{"formula": "La2Rh3PtAs4", "sg": "P-4m2", "xc": "r²SCAN", "average QTAIM atomic volume of La [Å3]": 20.7, "average QTAIM atomic volume of Rh [Å3]": 18.2, "average QTAIM atomic volume of Pt [Å3]": 21.1, "average QTAIM atomic volume of As [Å3]": 17.8}
{"formula": "NiPd5", "sg": "P4/mmm, No. 123", "xc": "r²SCAN", "volume-normalised absorption cross-section of a small spherical particle in water over 400–700 nm [μm²/μm³]": 15, "volume-normalised absorption cross-section of a small spherical particle in water over 700–1350 nm [μm²/μm³]": 2.9}